First-principles data

* AlB2-type BaGa2: r2SCAN+rVV10 calculated density 5.40 g/cm^3, energy relative to competing phases -44 meV atom⁻¹, cohesive energy per atom 3.34 eV atom⁻¹, N(EF) 0.63 per eV per atom
* MgBe2O3 (Cmc21): r2SCAN meta-GGA calculated density 3.06 g/cm^3, energy relative to competing phases 56 meV atom⁻¹, cohesive energy per atom 5.89 eV atom⁻¹